DFT results

compound & symmetry & case & functional & remark & result \\
\hline
anatase TiO2 (I41/amd) with W on 3.12% of the Ti sites (9.1×10²⁰ cm⁻³) & - & periodic array of neutral dopants, at the undoped r2SCAN lattice, no spin-orbit coupling & TASK on r2SCAN geometries & not checked against measurements & Fermi energy above the conduction band edge for jellium doping of the pure host to the same electron density 0.434 eV \\
bare, unpassivated (0001) surface of the α polymorph of Al$_2$O$_3$ & - & Br atom (bonded to Br) of intact adsorbed Br2, adsorbed at an areal density of 0.73/nm² & HSE06 ΔSCF on r2SCAN+rVV10 geometries & not checked against measurements; less sure, as electrons probably drifted into a level that the hole pulls down; a charge-transfer final state, so the main line may lie higher & Br 3d5/2 core-level shift with respect to Br bound to another Br in gaseous Br$_2$ -2.44 eV \\
substrate-free ZrO$_2$ film with a thickness of 6 cation layers, cut parallel to the (111) plane of the polar Pca21 crystal & - & 1×2 slab, polar c axis, OH⁻ and H⁺ adsorbed on the positive and negative faces respectively (2 each), 2 La-for-Zr substitution and 1 O vacancy, counts per 92 Å² cell, dopants mid-slab & r2SCAN+rVV10 & not checked against measurements & solution energy (hexagonal La$_2$O$_3$ consumed, monoclinic ZrO$_2$ formed) 0.607 eV per La \\
the reaction SiH2(CH3)2* → SiH(CH3)2* + H* on Pt(111) & - & - & optB88-vdW//rev-vdW-DF2 & the same calculation in rev-vdW-DF2 missed its lab check; it probably has a faster way to split; no saddle was found on the path; a reactant or product has no intact minimum & top of the proposed energy profile, with the gas-phase reactant as the zero of energy -0.48 eV \\
monoclinic O$_2$Zr & - & Al–H defect pair (Al$_\text{Zr}$–H$_\text{i}$), charge -1, spin 1/2, about C1 symmetry, nucleus: Zr with 7 O at 2.05 to 2.30 Å, 5.79 Å from the atom with the most spin & DD-PBE0 on HSE06 geometries & hardly checked against measurements for such a metal; this charge is never the stable one; much of the isotropic part may be the PAW potential's error; the isotropic part is numerically unsure by about 3 MHz; the orbital term is left out, and may be large; the isotropic part lacks core polarization & ⁹¹Zr Fermi contact term A$_{iso}$ -6.58 MHz \\
wurtzite Al0.75Sc0.25N with Hf on 2.08% of the cation sites and C on 2.08% of the anion sites & - & stress-free, one quasi-random Al35Sc12HfCN47 cell, lowest unconstrained path found for polarization reversal in 48 formula units & DFT (LDA) & not checked against measurements & polarisation switching barrier 66.5 meV per formula unit \\
adsorbed CH$_2$CH$_2$I on the iridium (111) surface already bearing 1.9 methylcyclopentadienyl groups per square nanometer & - & simulation cell of 1.61 nm² in the surface plane & rev-vdW-DF2 & this method missed its lab check on clean surfaces; the clean surface's cell may differ in width & adsorption energy relative to that on the clean surface (positive = destabilized) 0.28 eV \\
H–Ge(100)(2×1) with one Ge–H bond per dimer atom & - & N atom (in C9H17N2Zr; bonded to 2 C and Zr; one of 2 alike) of the adsorbed product of the step Ge-H* + ZrCp(NMe2)3 → Ge-Zr(C5H5)(NMe2)2* + HNMe2, adsorbed at an areal density of 0.78/nm² & r2SCAN ΔSCF on r2SCAN+rVV10 geometries & not checked against measurements; the product may have lower forms & N 1s chemical shift relative to N bonded to 2 C and Zr in gaseous cyclopentadienyltris(dimethylamido)zirconium, averaged over 3 such atoms -0.10 eV; initial-state part of the N 1s shift (relative to N bonded to 2 C and Zr in gaseous ZrCp(NMe2)3, a mean over 3 such atoms) 1.26 eV; final-state (screening) part of the N 1s shift (relative to N bonded to 2 C and Zr in gaseous ZrCp(NMe2)3, a mean over 3 such atoms) -1.36 eV \\
hexagonal La2O3 & P-3m1 & Cr on La's site, charge -1, spin 2, about C1 symmetry, nucleus: Cr with 4 O at 2.00 to 2.11 Å, part of the defect and with the most spin & DFT-HSE06 & not checked against measurements & C$_Q$(⁵³Cr) -19.0 MHz; asymmetry parameter η 0.85 \\
amorphous indium zinc oxide with an atomic In:Zn ratio of 1:2 & - & O atom (bonded to 2 In and 2 Zn; to 2 In and 1 Zn without the defect; 3.63 Å from the defect) at an O vacancy with one H 4.2 Å away (charge -1; as H on metal; the missing O was bonded to 2 In and 2 Zn; the metals nearest to the vacant site are In at 1.6 Å, Zn at 2.0 Å, Zn at 2.5 Å, In at 3.1 Å and Zn at 3.3 Å) & LAK on r2SCAN geometries & such values missed their lab check; a learned potential made the glass; it may ionize in a larger cell; metals trap two of the electrons, and in HSE06 such forms are almost never as stable as charge +1 & ¹⁷O quadrupole coupling constant (C_Q) -2.75 MHz \\
zircon-type HfO$_4$Si & - & Hf-site Pd & DFT-r2SCAN & this charge state isn't settled & nearest-neighbour Pd–O distance, charge state +2 1.93 angstrom; displacement of Pd from the lattice site in charge state +2 0.44 angstrom; nearest-neighbour Pd–O distance, charge state 0 1.98 angstrom; displacement of Pd from the lattice site in charge state 0 0.45 angstrom; nearest-neighbour Pd–O distance, charge state -1 2.03 angstrom; displacement of Pd from the lattice site in charge state -1 0.35 angstrom \\
single Re atom on S-deficient freestanding monolayer GaS, one S atom removed from the top surface & - & activated state for permeation through the membrane & r2SCAN+rVV10 & the top is a crossing of two electronic states; the highest hop lies on one face, not in the crossing & z (mid-plane of the sheet = 0) -3.64 angstrom; q$_{Bader}$(Re) 0.57 e; Hirshfeld-partitioned spin magnetization on Re 3.51 Bohr magnetons; net magnetic moment (spin) 5 Bohr magnetons; minimum Re–S distance 2.40 angstrom; minimum Re–Ga distance 2.87 angstrom \\
the reaction CH3CH2I* → CH3CHI* + H* on Ru(0001) precovered with 1.3 cod per nm² & - & 1.59 nm² cell, cod: 1,5-cyclooctadiene & harmonic transition-state theory on r2SCAN+rVV10//rev-vdW-DF2 & the same calculation in rev-vdW-DF2 missed its lab check on clean surfaces' barriers; a lower path, on which other bonds change too, may exist; may be too fast, as any rise to the separated fragments isn't counted; a reactant or product has no intact minimum; further bonds break past the saddle & log₁₀ of the forward rate constant k$_f$ (s⁻¹) at 200 °C 4.5; log₁₀ of the forward rate constant k$_f$ (s⁻¹) at 300 °C 5.9; log₁₀ of the forward rate constant k$_f$ (s⁻¹) at 400 °C 6.9 \\
atomic oxygen adsorbed on rhodium (211) with CH$_2$CHCH$_2$ preadsorbed at 2.8 per nm² & - & simulation cell of 1.07 nm² in the surface plane & rev-vdW-DF2 & the layer rearranges into a higher form than its reference, and a lower one may exist & shortest O–Rh bond length between adsorbate and surface 1.89 angstrom \\
AlN & - & Hf–Ti defect pair (Hf$_\text{Al}$–Ti$_\text{Al}$), charge 0, spin 1, about C1 symmetry, nucleus: Al with 4 N at 1.82 to 1.90 Å, 3.23 Å from the atom with the most spin & PBEsol on HSE06 geometries & - & quadrupole coupling constant C$_Q$(²⁷Al) 3.05 MHz; integrated spin magnetization in the atom's Voronoi volume 0.017 electrons \\
amorphous HfO2 with 6.7 OH per nm² & - & surface O atom (bonded to 2 H and Hf; donating an H bond to O; 0.1 Å below the adsorbate-free surface's top heavy atom) beside reacted SiMeCl3 (split into CH3Cl2Si (on O) and Cl (on Hf)), coverage 0.84 per nm² & PBEsol ΔSCF on r2SCAN+rVV10 geometries & its lab check passed, but had no case like this; one small patch, and a learned potential made the glass; other products may be lower & O 1s binding energy (referenced to the vacuum level of the adsorbate-free surface, calibrated to one measured line) 538.60 eV; O 1s BE shift from the substrate signal 4.09 eV \\